[r²SCAN] triclinic Ag₂Cr₂O₇ in P1̄, W_{Cr} (site 1 of 2), 1 out of 8 (remark: doubtful: the cells may differ in a second way, such as a distortion that only some of them made, so their differences needn't come from the stated change): volume change per atom = 9.342 %
[r²SCAN] rhombohedral BaNi₄O₈ in R3̄m, B_{O} (site 1 of 2), 1 out of 16: volume change per atom = 4.064 %
[r²SCAN] Chevrel-phase Mo₃Se₄, Ag_{Mo}, 1 out of 12 (remark: doubtful: the k-mesh, or the interpolation on it, may be too coarse): volume change per atom = -1.223 %
[r²SCAN] hexagonal SrMg₅ in P6/mmm, Pb_{Mg} (6-fold site), x_Pb = 1.67%: volume change per atom = 0.135 %
[r2SCAN+rVV10] rhombohedral graphite (C) in R3̄m, Cl_{C}, 1 out of 50 (remark: doubtful: the k-mesh, or the interpolation on it, may be too coarse): volume change per atom = 2.959 %
[r²SCAN] hexagonal Zn₂Mo₃O₈ in P6₃mc, Sn_{Mo}, 1 out of 6 (remark: doubtful: the cells may differ in a second way, such as a distortion that only some of them made, so their differences needn't come from the stated change): volume change per atom = 0.237 %
[r²SCAN] trigonal YbMgSn in P31m, In_{Sn} (next to 3 Mg and 6 Yb), 1 out of 9: volume change per atom = 0.067 %
[r²SCAN] rock-salt InP in Fm3̄m, Hf_{In}, x_Hf = 25% (remark: doubtful): volume change per atom = -2.125 %
[r²SCAN] trigonal Al₅Si in P31m, Ga_{Si}, 1 out of 12: volume change per atom = 0.409 %
[GGA-PBEsol] monoclinic In₃SnBi in C2/m, Cd_{In} (next to 3 Bi, 6 In and 3 Sn), 1 out of 18: volume change per atom = -0.614 %
[GGA-PBEsol] rhombohedral Cr₃PdN in R3̄m, Cu_{Pd}, 1 out of 7 (remark: doubtful): volume change per atom = -0.482 %
[r²SCAN] orthorhombic MgMo₂O₅ in Cmcm, S_{O} (next to 1 Mg and 3 Mo), 1 out of 30 (remark: doubtful: the cells may differ in a second way, such as a distortion that only some of them made, so their differences needn't come from the stated change): volume change per atom = 0.851 %